Computed values

According to DFT (LDA), Ga<sub>3</sub>In<sub>3</sub>PSb<sub>5</sub> in Pmm2 ((001)-plane biaxial strain: -3.6%) has a N(E) within ~0.4 eV of E<sub>F</sub> of 0.380 states/eV per atom.
According to DFT-r2SCAN, Fe5Ga in C2/m (spins ferromagnetic) has a heat of formation of -0.09 eV/atom.
According to DFT-r2SCAN, Ca4SeTe3 in Cmmm has a S-wave velocity of the polycrystalline material of 2.604 km s⁻¹ and a θ<sub>D</sub> from elastic constants of 273.3 K.
At the DFT-r2SCAN level, AgAuEr in I4mm shows a heat of formation of -0.78 eV/atom.
According to PBEsol+D3(BJ), Au3NO3Se in R3c (remark: doubtful: it includes the strain energy of another functional's geometry) has a heat of formation of 0.21 eV/atom.
According to DFT-HSE06, Cu2ZnSi2 in C2/m (on the lattice of Ag2ZnSi2) has a N(E) within ~0.2 eV of E<sub>F</sub> of 0.315 states/eV per atom.
At the PBE0 level, C<sub>2</sub>H<sub>6</sub>Se<sub>6</sub> in P2<sub>1</sub>/c (uniaxial strain ε = -1% along [010]) shows a theoretical E<sub>gap</sub> of 2.05 eV.
At the PET-OMat-S (machine-learned potential) level, CuCo<sub>4</sub>Ta in F-43m (biaxially strained by +4.5% in the (001) plane, cell otherwise fixed) shows a ΔE vs. the undeformed cell of 54.69 meV atom⁻¹ and an avg. in-plane stress (+ = tension) of 14.56 GPa.